Calculated properties

* CsCl-type RuAl(110) / about 10 Å of melt-quenched Ta2N / CsCl-type RuAl(110) junction, min. energy over 3 small samples, stack read from bottom to top, orientation relationship: close-packed rows parallel: RPBE (remark: the same calculation in r2SCAN missed its lab check; a learned potential made the glass; the film has at least partly crystallized) rigid work of separation (at the weakest rigid cut) 3.56 J/m², relaxed work of separation (at the weakest rigid cut) 3.41 J/m², rigid work of separation (between the lower RuAl and the Ta2N) 4.70 J/m², rigid work of separation (between the Ta2N and the upper RuAl) 4.25 J/m²
* the bcc W(110) / about 7 Å of melt-quenched WO2 / bcc W(110) junction, mean of 3 small samples, listed from the bottom up, close-packed rows parallel: r2SCAN (remark: this method missed its lab check; a learned potential made the glass; the film has reacted with the leads) rigid work of separation (at the weakest rigid cut) 2.16 J/m², relaxed work of separation (at the weakest rigid cut) 1.01 J/m²